[optB88-vdW on rev-vdW-DF2 geometries] unmodified WO₃(001) in the monoclinic phase, ordered monolayer of the thiol C6H6S (R-SH → RS* + H*, R = phenyl, H* on a surface anion), 1.84 molecules per nm², 1 per cell (remark: this kind of calculation missed its lab check; such changes were mostly too negative; protons moved, so the layer isn't quite the equation's product): change in work function on coating (the step in the vacuum level, with no band bending) = -1.20 eV
[rev-vdW-DF2] bare monoclinic HfO2(001), ordered monolayer of the amine C10H6F17N (R-NH2 → RNH2*, R = 1H,1H,2H,2H-perfluorodecyl), 1.9 molecules per nm², 1 per cell (remark: this kind of calculation missed its lab check; such changes were mostly too negative): change in work function on coating (the step in the vacuum level, with no band bending) = -0.65 eV
[rev-vdW-DF2] clean Mo(110), ordered monolayer of the phosphonic acid C12H11O3P (R-PO(OH)2 → RPO3H* + ½ H2, R = biphenyl-4-yl), 4.09 molecules per nm², 2 per cell (remark: this kind of calculation missed its lab check; such changes were mostly too negative): change in work function on coating = -2.45 eV
[r2SCAN+rVV10 on rev-vdW-DF2 geometries] clean Ru(0001), ordered monolayer of the carboxylic acid C5H10O2 (R-COOH → RCOO* + ½ H2, R = butyl), 5.29 molecules per nm², 1 per cell (remark: this kind of calculation missed its lab check; such changes were mostly too negative): change in work function on coating = -1.86 eV
[r2SCAN+rVV10 on rev-vdW-DF2 geometries] clean Co(0001), ordered monolayer of the phosphonic acid C8H19O3P (R-PO(OH)2 → RPO3* + H2, R = octyl), 3.81 molecules per nm², 1 per cell (remark: this kind of calculation missed its lab check; such changes were mostly too negative): change in work function on coating = -0.81 eV
[BEEF-vdW on rev-vdW-DF2 geometries] clean Cu(111), ordered monolayer of the carboxylic acid C3H6O2 (R-COOH → RCOO* + ½ H2, R = ethyl), 3.64 molecules per nm², 1 per cell (remark: this kind of calculation missed its lab check; such changes were mostly too negative): change in work function on coating = -0.84 eV
[BEEF-vdW on rev-vdW-DF2 geometries] hydroxyl-terminated α-Al₂O₃(0001) (bridging OH, 15.3 nm⁻²), ordered monolayer of the aminosilane C22H49NSi (O-H* + R-SiMe2(NMe2) → O-SiMe2R* + HNMe2, R = octadecyl), 3.41 molecules per nm², 2 per cell (remark: this kind of calculation missed its lab check; such changes were mostly too negative): change in work function on coating (the step in the vacuum level, with no band bending) = 0.54 eV
[rev-vdW-DF2] clean Ag(111), ordered monolayer of the thiol C12H10S (R-SH → RS* + ½ H2, R = biphenyl-4-yl), 3.47 molecules per nm², 1 per cell (remark: this kind of calculation missed its lab check; without the metal adatoms that real thiolates bind; such changes were mostly too negative): change in work function on coating = -0.46 eV